Computed values

## (110) face of silicon whose topmost atoms each carry a single hydrogen atom, C atom (in C5H3F6O2; bonded to 3 F and C; one of 2 alike) of reacted hexafluoroacetylacetone (enol) (turned into C5H3F6O2 (with H from the slab, on Si)), surface coverage 0.80 nm⁻²
HSE06 ΔSCF on r2SCAN+rVV10 geometries results
remark: its lab check passed, but had no case like this; other products may be lower
EB(C 1s) (adsorbate-free surface E_vac = 0, calibrated to one experimental line): 297.21 eV

## substitutional Zr on the Ni site 3.8 Å below the Ni-terminated δ-Ni2Si(100) surface, lattice parameters b < a < c
BEEF-vdW on rescaled rev-vdW-DF2 geometries results
remark: the same calculation in rev-vdW-DF2 missed its lab check on pure metals; the clean slab may be magnetic; a whole plane shifted sideways, so it may depend on the slab's size
formation energy of substitutional Zr on the Ni site, referenced to solid Zr and ferromagnetic solid Ni: 1.02 eV

## O vacancy near the interface of HfO2/SiO2 on Si(001) (model 2), 0.1 Å into the amorphous SiO2 from interface 3, the second interface of SiO2 with HfO2, at a site bonded to 1 Hf + 1 Si, Fermi level at the VBM of Si, against O2 molecules
HISS results
remark: one site in one model; not checked against measurements
defect formation energy in charge state 0: 6.10 eV

## amorphous mixed oxide of indium, gallium and zinc in the atomic proportions 4:1:1, In atom (neighbours O at 2.07, 2.08, 2.13, 2.14 and 2.25 Å; nearest metal Ga at 3.16 Å), no defects, quench #6
LAK ΔSCF on r2SCAN geometries results
remark: not checked against measurements; a learned potential made the glass
In 3d binding energy relative to the average for indium in the defect-free film: 0.07 eV

## BCl3 adsorbed on a bare TiC(100) slab, adsorbed as the whole molecule, 0.82 per square nanometre
r2SCAN+rVV10 results
shortest bond from adsorbate Cl to surface Ti: 2.47 angstrom
shortest bond from adsorbate B to surface C: 1.60 angstrom
largest change in B–Cl bond distance upon adsorption: 0.226 angstrom

## amorphous In-Ga oxide (In:Ga = 1:1), Ga atom (bonded to 4 O; to 5 O without the defect; 2.74 Å from the defect) at an O vacancy holding one H (charge -1; as H on metal; the missing O was bonded to 1 In and 3 Ga; nearest metals In at 1.5 Å, Ga at 1.7 Å, Ga at 2.1 Å, Ga at 2.7 Å and Ga at 3.0 Å)
LAK on r2SCAN geometries results
remark: such values missed their lab check; a learned potential made the glass; metals trap two of the electrons, and in HSE06 such forms are almost never as stable as charge +1; includes a lasting rearrangement of the glass; the sign means little, as η is near 1
⁷¹Ga C_Q: -16.5 MHz

## oxygen vacancy near the a-SiO2/β-Ga2O3(-201) interface, 1.7 Å into the β-Ga2O3 from interface 1, total charge +1, reaction: H in the O vacancy → the vacancy + H on a nearby anion
r2SCAN + transition-state theory with a kT/h prefactor results
remark: one path at one site in one model; not checked against measurements
decadic logarithm of the forward rate constant in 1/s, corrected for zero-point energy, at 125 °C: -6.0
decadic logarithm of the forward rate constant in 1/s, corrected for zero-point energy, at 400 °C: 2.0
log10(k_rev/s⁻¹) with zero-point energy correction at 125 °C: -4.6
log10(k_rev/s⁻¹) with zero-point energy correction at 400 °C: 2.8

## amorphous InGaZnO4 surface carrying 6.9 × 10¹⁴ OH/cm², band of the O-H stretch of OH bonded to Al and In (one mode per cell) at the reacting site after the step O-H* + O-AlCl2* → (O)2AlCl* + HCl (earlier: AlCl3 monomer binds at O-H and loses Cl as HCl), supercell cross-section 1.2 nm²
r2SCAN+rVV10 results
remark: one small patch, and a learned potential made the glass; other bonds also changed, which the equation doesn't show; the product may have lower forms
mean bond distance of the stretching bonds: 0.960 angstrom
Cartesian interatomic force constant along the bond: 50.5 eV/Å²

## amorphous mixed oxide of indium, gallium and zinc in the atomic proportions 2:1:1, O atom (of those within 4 Å) whose 1s level changes most at an O vacancy (charge 0)
LAK ΔSCF on r2SCAN geometries results
remark: not checked against measurements; a learned potential made the glass; some sites may ionize in a larger cell; some sites include a lasting rearrangement of the glass
O 1s core-level shift (CLS) averaged over 33 sites and referenced to the mean O binding energy in the defect-free film: -0.06 eV
XPS binding-energy shift of O 1s from the oxygen average in the defect-free film (lowest value among 33 sites): -0.75 eV
O 1s binding energy minus its mean over O atoms in the defect-free film, highest of 33 sites: 0.68 eV
1σ width of the O 1s core-level shift (CLS) distribution for 33 sites: 0.36 eV
mean O 1s core-level binding-energy shift over the 6 sites bonded to 2 In, 1 Ga and 1 Zn (relative to the O mean in the defect-free film): 0.17 eV

## rutile tin(IV) oxide (P42/mnm), substitutional nickel impurity at the tin site, charge -2, spin 1, about D2h symmetry, nucleus: O with 2 Sn at 1.99 to 2.01 Å and 1 Ni at 2.09 Å, 2.09 Å from the atom with the most spin, mean of 4 alike
PBEsol on HSE06 geometries results
remark: not a gapped ground state in this method
¹⁷O isotropic hyperfine coupling constant: -21.3 MHz
electron–nuclear dipolar coupling constant T for ¹⁷O (A∥ = A_iso + 2T): -6.14 MHz
¹⁷O quadrupole coupling constant: 6.31 MHz
Voronoi atomic spin population ρ: 0.076 electrons

## monoclinic zirconium(IV) oxide (P21/c), substitutional hafnium impurity at the zirconium site next to a substitutional nitrogen impurity at the oxygen site, charge 0, spin 1/2, on the O site with 3 Zr at a mean 2.09 Å, about C1 symmetry, nucleus: Hf with 6 O at 2.04 to 2.24 Å and 1 N at 2.11 Å, part of the defect, 2.11 Å from the atom with the most spin
PBEsol on HSE06 geometries results
remark: this charge is never the stable one; the isotropic part lacks core polarization
Hf-177 isotropic HFCC: -20.5 MHz
dipolar ¹⁷⁷Hf hyperfine coupling constant T (A∥ = a_iso + 2T): -0.64 MHz

## OsAl (Pm-3m), vacancy-mediated gold diffusion, Os-site substitutional–vacancy pair, vacancy also on the Os site
DFT (r2SCAN) results
Bader charge of Au in the lowest-energy configuration: -1.70 e
μ(Au) in the lowest-energy state: 0 μB
relaxation volume in the lowest-energy state: 1.9 Å³
shortest Au-Al distance in the lowest-energy state: 2.68 angstrom
shortest Au-Os distance in the lowest-energy state: 2.96 angstrom